DFT results

| Formula | Case | Theory | Remark | Initial-state contribution to the Zn 1s binding energy shift from the average over Zn atoms in the defect-free film [eV] | Initial-state chemical shift of the Zn 1s XPS binding energy from the same atom's defect-free value [eV] |
|---|---|---|---|---|---|
| amorphous In-Zn mixed oxide with a molar In-to-Zn ratio of 1:5 | Zn atom (bonded to 4 O; 3.08 Å from the defect) at an O vacancy holding one H (charge -1; as H on metal; the missing O was bonded to 1 In and 3 Zn; nearest metals Zn at 1.6 Å, Zn at 1.9 Å, In at 2.1 Å, Zn at 2.5 Å and Zn at 3.1 Å) | r²SCAN | not checked against measurements; a learned potential made the glass; it may ionize in a larger cell; metals trap two of the electrons, and in HSE06 such forms are almost never as stable as charge +1; without the cell's charged background, about 0.2 eV higher per unit of positive charge; with the core hole its sign may differ | 0.11 | -0.04 |
| amorphous In-Zn mixed oxide with a molar In-to-Zn ratio of 1:3 | Zn atom (bonded to 4 O; to 5 O without the defect; 3.28 Å from the defect) at interstitial H (charge -1; as a hydroxyl; nearest metals Zn at 2.4 Å, Zn at 2.7 Å, Zn at 2.7 Å, In at 2.8 Å and In at 2.9 Å) | r²SCAN | not checked against measurements; a learned potential made the glass; it may ionize in a larger cell; metals trap two of the electrons, and in HSE06 such forms are almost never as stable as charge +1; includes a lasting rearrangement of the glass; without the cell's charged background, about 0.2 eV higher per unit of positive charge; with the core hole its sign may differ | 0.35 | 0.17 |
| amorphous Ga-Zn mixed oxide with a molar Ga-to-Zn ratio of 1:1 | Zn atom (bonded to 4 O; 2.68 Å from the defect) at an O vacancy holding one H (charge -1; as H on metal; the missing O was bonded to 1 Ga and 3 Zn; nearest metals Ga at 1.8 Å, Zn at 2.6 Å, Zn at 2.6 Å, Zn at 2.7 Å and Ga at 2.8 Å) | r²SCAN | not checked against measurements; a learned potential made the glass; metals trap two of the electrons; includes a lasting rearrangement of the glass; without the cell's charged background, about 0.2 eV higher per unit of positive charge; with the core hole its sign may differ | 0.54 | 0.43 |
| amorphous In-Zn mixed oxide with a molar In-to-Zn ratio of 2:1 | Zn atom (bonded to 4 O; 2.73 Å from the defect) at an O vacancy (charge +2; the missing O was bonded to 2 In and 1 Zn; nearest metals Zn at 1.5 Å, In at 2.1 Å, Zn at 2.7 Å, In at 2.9 Å and Zn at 3.1 Å) | r²SCAN | not checked against measurements; a learned potential made the glass; without the cell's charged background, about 0.2 eV higher per unit of positive charge; with the core hole its sign may differ | -0.25 | -0.21 |
| amorphous Ga-Zn mixed oxide with a molar Ga-to-Zn ratio of 1:5 | Zn atom (bonded to 4 O; 2.47 Å from the defect) at interstitial H (charge -1; as a hydroxyl; nearest metals Zn at 2.5 Å, Zn at 2.5 Å, Zn at 2.8 Å, Zn at 2.9 Å and Ga at 3.0 Å) | r²SCAN | not checked against measurements; a learned potential made the glass; metals trap two of the electrons, and in HSE06 such forms are almost never as stable as charge +1; includes a lasting rearrangement of the glass; without the cell's charged background, about 0.2 eV higher per unit of positive charge; with the core hole its sign may differ | 0.43 | 0.46 |